DFT results

We ran r2SCAN on La2ZnSi3 (Fmmm, no. 69) and found that its principal EFG component Vzz at the Zn site is 0.36 ×10²¹ V/m², its electric field gradient asymmetry η at the zinc nucleus is 0.43, its Zn quadrupolar coupling magnitude is 1.05 MHz and its highest zero-field quadrupole resonance frequency of the Zn nuclei is 0.305 MHz.
We ran r2SCAN on Ba2Pd6Bi (C2/m, no. 12) and found that its principal EFG component Vzz at the Ba site is 3.24 ×10²¹ V/m², its electric field gradient asymmetry η at the barium nucleus is 0.53, its Ba quadrupolar coupling magnitude is 18.5 MHz, its highest zero-field quadrupole resonance frequency of the Ba nuclei is 9.67 MHz, its principal EFG component Vzz at the Bi site is -3.95 ×10²¹ V/m² and its electric field gradient asymmetry η at the bismuth nucleus is 0.61.
We ran r2SCAN on Gd2HgPb3 (Cmmm, no. 65) and found that its principal EFG component Vzz at the Gd site is -2.34 ×10²¹ V/m², its electric field gradient asymmetry η at the gadolinium nucleus is 0.83, its Gd quadrupolar coupling magnitude is 71.8 MHz and its highest zero-field quadrupole resonance frequency of the Gd nuclei is 39.8 MHz.
We ran r²SCAN+rVV10 on Cs2PuSe3 (C2/c) and found that its principal EFG component Vzz at the Cs site is 6.32 ×10²¹ V/m², its electric field gradient asymmetry η at the cesium nucleus is 0.28, its Cs quadrupolar coupling magnitude is 0.525 MHz and its highest zero-field quadrupole resonance frequency of the Cs nuclei is 0.112 MHz.
We ran r2SCAN on Fe3NiSi (P213, no. 198) and found that its principal EFG component Vzz at the Si site is 0.38 ×10²¹ V/m² and its electric field gradient asymmetry η at the silicon nucleus is 0.00.
We ran r²SCAN+rVV10 on C16H18O2S (P21) and found that its principal EFG component Vzz at the S site is -26.2 ×10²¹ V/m², its electric field gradient asymmetry η at the sulfur nucleus is 0.62, its S quadrupolar coupling magnitude is 43.9 MHz and its highest zero-field quadrupole resonance frequency of the S nuclei is 23.3 MHz.
We ran r2SCAN on Yb2AlGe3 (Pnma) and found that its principal EFG component Vzz at the Al site is 1.09 ×10²¹ V/m², its electric field gradient asymmetry η at the aluminum nucleus is 0.00, its Al quadrupolar coupling magnitude is 3.85 MHz and its highest zero-field quadrupole resonance frequency of the Al nuclei is 1.15 MHz.
We ran r2SCAN on Ca3Rh2Ga3 (Pnma, no. 62) and found that its principal EFG component Vzz at the Rh site is -4.27 ×10²¹ V/m² and its electric field gradient asymmetry η at the rhodium nucleus is 0.59.
We ran r²SCAN+rVV10 on Na5AsS4Cl2 (Amm2, no. 38) and found that its principal EFG component Vzz at the As site is 1.21 ×10²¹ V/m², its electric field gradient asymmetry η at the arsenic nucleus is 0.38, its As quadrupolar coupling magnitude is 9.13 MHz, its highest zero-field quadrupole resonance frequency of the As nuclei is 4.67 MHz, its principal EFG component Vzz at the Cl site is -1.71 ×10²¹ V/m² and its electric field gradient asymmetry η at the chlorine nucleus is 0.91.
When ScPdGa (Pnma, no. 62) is calculated with r2SCAN, the principal EFG component Vzz at the Sc site is -0.82 ×10²¹ V/m², the electric field gradient asymmetry η at the scandium nucleus is 0.43, the Sc quadrupolar coupling magnitude is 4.39 MHz, the highest zero-field quadrupole resonance frequency of the Sc nuclei is 0.922 MHz, the principal EFG component Vzz at the Ga site is 11.2 ×10²¹ V/m² and the electric field gradient asymmetry η at the gallium nucleus is 0.06.
We ran r2SCAN on Hf2NiIr (P21/m) and found that its principal EFG component Vzz at the Ni site is 3.14 ×10²¹ V/m², its electric field gradient asymmetry η at the nickel nucleus is 0.18, its Ni quadrupolar coupling magnitude is 12.3 MHz and its highest zero-field quadrupole resonance frequency of the Ni nuclei is 6.19 MHz.
We ran r2SCAN on HfZrPd4In2 (P-6m2, no. 187) and found that its principal EFG component Vzz at the Hf site is -17.6 ×10²¹ V/m², its electric field gradient asymmetry η at the hafnium nucleus is 0.00, its Hf quadrupolar coupling magnitude is 1433 MHz, its highest zero-field quadrupole resonance frequency of the Hf nuclei is 307 MHz, its principal EFG component Vzz at the Zr site is -7.03 ×10²¹ V/m² and its electric field gradient asymmetry η at the zirconium nucleus is 0.00.
When anti-Th3P4-type Pr4As3 is calculated with r²SCAN+rVV10, the principal EFG component Vzz at the As site is 5.92 ×10²¹ V/m², the electric field gradient asymmetry η at the arsenic nucleus is 0.00, the As quadrupolar coupling magnitude is 44.5 MHz and the highest zero-field quadrupole resonance frequency of the As nuclei is 22.3 MHz.
When Zr6RuGe2 (P-62m, no. 189) is calculated with r2SCAN, the principal EFG component Vzz at the Ru site is 12.5 ×10²¹ V/m², the electric field gradient asymmetry η at the ruthenium nucleus is 0.00, the Ru quadrupolar coupling magnitude is 139 MHz, the highest zero-field quadrupole resonance frequency of the Ru nuclei is 41.8 MHz, the principal EFG component Vzz at the Ge site is 5.22 ×10²¹ V/m² and the electric field gradient asymmetry η at the germanium nucleus is 0.00.
We ran r2SCAN on FeNi2Al3 (P4/mmm, no. 123) and found that its principal EFG component Vzz at the Fe site is 2.67 ×10²¹ V/m², its electric field gradient asymmetry η at the iron nucleus is 0.00, its principal EFG component Vzz at the Ni site is -0.24 ×10²¹ V/m², its electric field gradient asymmetry η at the nickel nucleus is 0.00, its Ni quadrupolar coupling magnitude is 0.930 MHz and its highest zero-field quadrupole resonance frequency of the Ni nuclei is 0.465 MHz.
We ran r2SCAN on Y2Ti2O5S2 (I4/mmm, no. 139) and found that its principal EFG component Vzz at the S site is 0.65 ×10²¹ V/m², its electric field gradient asymmetry η at the sulfur nucleus is 0.00, its S quadrupolar coupling magnitude is 1.09 MHz and its highest zero-field quadrupole resonance frequency of the S nuclei is 0.546 MHz.
When Li2C2N8·2H2O (P-1) is calculated with r²SCAN+rVV10, the principal EFG component Vzz at the O site is -11.4 ×10²¹ V/m², the electric field gradient asymmetry η at the oxygen nucleus is 0.88, the O quadrupolar coupling magnitude is 7.08 MHz and the highest zero-field quadrupole resonance frequency of the O nuclei is 1.91 MHz.
We ran r2SCAN on Y5P4Te (Immm, no. 71) and found that its principal EFG component Vzz at the Te site is -7.48 ×10²¹ V/m² and its electric field gradient asymmetry η at the tellurium nucleus is 0.40.
We ran r²SCAN+U on ZnCr2SnO6 (R3, no. 146) and found that its principal EFG component Vzz at the Zn site is 4.81 ×10²¹ V/m², its electric field gradient asymmetry η at the zinc nucleus is 0.00, its Zn quadrupolar coupling magnitude is 14.2 MHz, its highest zero-field quadrupole resonance frequency of the Zn nuclei is 4.25 MHz, its principal EFG component Vzz at the Sn site is 6.28 ×10²¹ V/m² and its electric field gradient asymmetry η at the tin nucleus is 0.00.
We ran r2SCAN on AgRhS2 (R3m, no. 160) and found that its principal EFG component Vzz at the Ag site is -11.8 ×10²¹ V/m², its electric field gradient asymmetry η at the silver nucleus is 0.00, its principal EFG component Vzz at the Rh site is 3.86 ×10²¹ V/m² and its electric field gradient asymmetry η at the rhodium nucleus is 0.00.
When FrIrCl6 (R-3m, no. 166) is calculated with r²SCAN+rVV10, the principal EFG component Vzz at the Fr site is 8.46 ×10²¹ V/m², the electric field gradient asymmetry η at the francium nucleus is 0.00, the principal EFG component Vzz at the Cl site is 21.3 ×10²¹ V/m², the electric field gradient asymmetry η at the chlorine nucleus is 0.09, the Cl quadrupolar coupling magnitude is 42.1 MHz and the highest zero-field quadrupole resonance frequency of the Cl nuclei is 21.1 MHz.
When SrYAuTe2S (Cmcm, no. 63) is calculated with r²SCAN+rVV10, the principal EFG component Vzz at the Te site is 25.2 ×10²¹ V/m², the electric field gradient asymmetry η at the tellurium nucleus is 0.01, the principal EFG component Vzz at the S site is 6.75 ×10²¹ V/m², the electric field gradient asymmetry η at the sulfur nucleus is 0.84, the S quadrupolar coupling magnitude is 11.3 MHz and the highest zero-field quadrupole resonance frequency of the S nuclei is 6.29 MHz.
We ran r2SCAN on Hf2Zr4Ti (C2/m, no. 12) and found that its principal EFG component Vzz at the Hf site is 4.46 ×10²¹ V/m², its electric field gradient asymmetry η at the hafnium nucleus is 0.54, its Hf quadrupolar coupling magnitude is 363 MHz, its highest zero-field quadrupole resonance frequency of the Hf nuclei is 75.4 MHz, its principal EFG component Vzz at the Ti site is -0.93 ×10²¹ V/m² and its electric field gradient asymmetry η at the titanium nucleus is 0.34.
We ran r2SCAN on Ag2BiScSe4 (P2/m, no. 10) and found that its principal EFG component Vzz at the Bi site is 2.27 ×10²¹ V/m², its electric field gradient asymmetry η at the bismuth nucleus is 0.65, its Bi quadrupolar coupling magnitude is 23.2 MHz, its highest zero-field quadrupole resonance frequency of the Bi nuclei is 3.73 MHz, its principal EFG component Vzz at the Sc site is 0.52 ×10²¹ V/m² and its electric field gradient asymmetry η at the scandium nucleus is 0.29.